{"compound": "Ga interstitial near the amorphous HfO2/amorphous InGaZn4O7 interface", "system": "6.8 Å into the amorphous InGaZn4O7 from interface 1, bonded to 5 O at charge +3", "method": "HISS", "remark": "one site in one model; shallow levels aren't counted; includes a wider rearrangement of the stack; the defect moves or rebonds away from this site", "stable defect charge from VBM to CBM of amorphous InGaZn4O7 [e]": 3}
{"compound": "gaseous HfO2", "system": "name: hafnium dioxide", "method": "G0W0@ωB97X-D3(BJ)//ωB97X-D3(BJ)", "remark": "not checked against measurements", "BE of occupied level 1 (levels counted from the highest, degeneracies grouped) [eV]": 9.1, "BE of occupied level 2 (levels counted from the highest, degeneracies grouped) [eV]": 10.1, "BE of occupied level 3 (levels counted from the highest, degeneracies grouped) [eV]": 10.2, "BE of occupied level 4 (levels counted from the highest, degeneracies grouped) [eV]": 10.7, "BE of occupied level 5 (levels counted from the highest, degeneracies grouped) [eV]": 10.8, "BE of occupied level 6 (levels counted from the highest, degeneracies grouped) [eV]": 11.3}
{"compound": "a-Ga-Zn-O (cation ratio Ga:Zn = 1:5)", "system": "Zn atom (bonded to 4 O; 3.96 Å from the defect) at an O vacancy holding one H (charge -1; as H on metal; the missing O was bonded to 2 Ga and 1 Zn; nearest metals Ga at 1.4 Å, Ga at 1.6 Å, Zn at 1.7 Å, Zn at 3.2 Å and Zn at 3.3 Å)", "method": "HSE06 on r2SCAN geometries", "remark": "such values missed their lab check; a learned potential made the glass; it may ionize in a larger cell; metals trap two of the electrons, and in HSE06 such forms are almost never as stable as charge +1; the sign means little, as η is near 1", "⁶⁷Zn quadrupole coupling C_Q (eQV_zz/h) [MHz]": -23.6}
{"compound": "gallium(III) nitride", "system": "substitutional Ce on the Ga site (CeGa), charge state +1, free-carrier scattering neglected, defect concentration 1 × 10²⁰ cm⁻³", "method": "r2SCAN + T-matrix and Boltzmann transport", "remark": "this method missed its lab check on dopants that give free carriers; the defect's scattering is probably a little low", "mode-averaged phonon-defect scattering rate at ν = 1 THz [ns⁻¹]": 0.58, "mode-averaged phonon-defect scattering rate at ν = 1.5 THz [ns⁻¹]": 5.3, "mode-averaged phonon-defect scattering rate at ν = 2 THz [ns⁻¹]": 70, "mode-averaged phonon-defect scattering rate at ν = 3 THz [ns⁻¹]": 110, "mode-averaged phonon-defect scattering rate at ν = 4 THz [ns⁻¹]": 54, "mode-averaged phonon-defect scattering rate at ν = 6 THz [ns⁻¹]": 46}